Calculated properties

| Compound | Space group | Case | Method | Remark | Result |
|---|---|---|---|---|---|
| wurtzite AlN with 8.33% Li and 16.7% Si on the cation sublattice | - | no applied stress, one quasirandom Al36Si8Li4N48 supercell, lowest-energy route found for polarity inversion of 48 f.u., path unconstrained | HSE06 on r2SCAN+rVV10 geometries | - | calculated energy gap (at the transition state) 3.67 eV |
| gas-phase protolysis NbH3Cp2 + HCOOH → NbH2(HCOO)Cp2 + H2 | - | - | PW6B95-D3(BJ)//ωB97X-D3(BJ) | the same calculation in ωB97M-V missed its lab check on activation energies | enthalpy of activation at 298 K (singlet pathway, from separated reactants) 81.3 kJ/mol |
| Al(CH3)3 on N(CH3)2-precovered Mo(110) (4.5 N(CH3)2/nm²) | - | slab cell with a surface area of 1.12 nm² | RPBE//rev-vdW-DF2 | the same calculation in rev-vdW-DF2 missed its lab check on clean surfaces | energy of adsorption (negative = exothermic) 0.24 eV |
| InGaZnO4 in the amorphous state | - | Ga atom (bonded to 5 O; to 4 O without the defect; 3.48 Å from the defect) at interstitial H (charge -1; as H on metal; nearest metals Zn at 1.6 Å, In at 1.9 Å, Zn at 2.5 Å, Ga at 3.5 Å and Ga at 3.5 Å) | HSE06 on r2SCAN geometries | such values missed their lab check; a learned potential made the glass; usually not the lowest form at this charge | ⁷¹Ga C_Q -13.0 MHz |
| zinc-blende AsGa | F-43m, #216 | defect pair of a Si-for-Ga substitution and a N-for-As substitution, charge 0, spin 1/2, about Cs symmetry, nucleus: Ga with 1 N at 2.14 Å and 3 As at 2.49 to 2.52 Å, 3.3 Å from the atom with the most spin | HSE06 | this charge is never the stable one; probably depends on the cell's size; rough, as it's sensitive to the k-mesh; the isotropic part lacks core polarization | ⁶⁹Ga isotropic hyperfine coupling 158 MHz; b(⁶⁹Ga) (axial hf term, A∥ = a + 2b) 5.31 MHz |
| amorphous oxide of In and Ga in the atomic ratio 3:1 | - | O atom (bonded to 1 In and 2 Ga; to 2 In and 2 Ga without the defect; 2.62 Å from the defect) at interstitial H (charge +1; as a hydroxyl; nearest metals Ga at 2.5 Å, In at 2.5 Å, Ga at 2.7 Å, In at 2.7 Å and Ga at 3.0 Å) | HSE06 on r2SCAN geometries | such values missed their lab check; a learned potential made the glass; includes a lasting rearrangement of the glass | ¹⁷O C_Q 4.41 MHz |
| polar o-ZrO2 with 6.25% of the cations replaced by Er and 1.56% of the O sites left vacant as compensation | - | 0% biaxially strained (001) film, disorder represented by a single Zr30Er2O63 SQS, concerted polarization flip along the tetragonal pathway | r2SCAN+rVV10 | 4f levels left out | transition-state cell volume normalized per cation site 34.25 Å³; calculated energy gap (at the transition state) 4.12 eV |
| conversion of surface-bound H2 to 2 H adatoms on the Ir(211) facet with an EtCp surface density of 2.2 per nm² | - | slab cell with a surface area of 1.82 nm² | optB88-vdW//rev-vdW-DF2 | not checked against measurements | reaction energy E_rxn, non-interacting separate adsorbates -1.11 eV |